Calculated properties

compound & case & functional & remark & shortest bond from adsorbate Ru to surface Ru [Å] & shortest bond from adsorbate C to surface Ru [Å] & longest Ru-C bond length within the adsorbate [Å] & longest C-O bond length within the adsorbate [Å] \\
\hline
Ru(CO)$_{5}$ adsorbate on Al-terminated RuAl(100) bearing 22.3 Ru atoms nm⁻² & supercell area of 1.61 nm² & rev-vdW-DF2 & the program warned about an electronic state; an adsorbed state may be short-lived; it may split as it lands; the search may have missed a lower arrangement of the layer & 2.82 & 2.06 & 2.09 & 1.18 \\